{"formula": "monoclinic TiSn3S6Se2", "sg": "No. 5", "case": "substitutional Sb on the Se site, 1 out of 4", "xc": "PET-OMAD-S (machine-learned potential)", "substitution energy [eV]": 1.1}
{"formula": "(101)-oriented tetragonal Cs3Au2Br surface", "sg": "No. 123", "case": "8.0 Å thick layer", "xc": "HSE06", "calculated band gap [eV]": 1.6}
{"formula": "monoclinic ordered Cd0.75Zn0.25Te", "sg": "No. 8", "xc": "LDA", "volume [Å³/atom]": 32}
{"formula": "(110)-oriented tetragonal Cs5AgBr4 surface", "sg": "No. 139", "case": "3.6 Å thick layer", "xc": "PBEsol+D3", "remark": "doubtful: it includes the strain energy of another functional's geometry", "surface energy [J/m2]": 0.2}
{"formula": "rhombohedral Pt7Ag6", "sg": "No. 166", "xc": "PBEsol", "remark": "without LO-TO splitting", "top optical phonon [cm-1]": 251}
{"formula": "orthorhombic Cu3Al", "sg": "No. 59", "xc": "HSE12", "density of states within about 0.4 eV of the Fermi level [states/eV per atom]": 0.230}
{"formula": "monoclinic Cs2Hg3I8", "sg": "No. 8", "xc": "r2SCAN", "calculated widest gap near the Fermi level [eV]": 2.124, "calculated gap between filled and empty levels [eV]": 2.124}
{"formula": "(110)-oriented tetragonal WCo3Al2 surface", "sg": "No. 123", "case": "3.9 Å thick layer", "xc": "EAM (force field)", "surface energy [J/m2]": 1.8}
{"formula": "ZrNi3Ge2", "sg": "P63/mmc", "xc": "MACE-MPA-0 (machine-learned potential)", "energy of formation [eV/atom]": -0.5}
{"formula": "(11-20)-oriented hexagonal ordered Hf0.5Ti0.5N surface", "sg": "No. 194", "case": "4.6 Å thick layer", "xc": "mBEEF", "remark": "doubtful: it includes the strain energy of another functional's geometry", "surface energy [J/m2]": 2.5}
{"formula": "tetragonal ScRh2NiB", "sg": "No. 123", "case": "neutral B monovacancy, 30-atom supercell", "xc": "r2SCAN", "mean outward shift of the defect site's first shell of neighbours [Å]": -0.088, "largest shift of a host atom [Å]": 0.185}
{"formula": "(010)-oriented monoclinic Rb2ZrCl4Br2 surface", "sg": "No. 12", "case": "3.6 Å thick layer", "xc": "HSE06", "ionization energy [eV]": 7.6}